First-principles data

free-standing Hf0.5Zr0.5O2 slab (parent phase: monoclinic P21/c, orientation: (011), cation layers: 8), Hf/Zr alternating plane by plane, coverage of 3 added O (as peroxide) per 38 Å² on each face by r²SCAN+rVV10 (remark: not checked against measurements) → expansion (+) or contraction (−) of the 7–8 cation layer spacing relative to bulk (numbering starts at the face with the higher vacuum level) -3.4 %